First-principles data

[DFT (PBEsol)] M'-LuTaO4 in P2/c, +1.5% uniaxial strain along [010], other dimensions held: mean electron effective mass = 1.90 m_e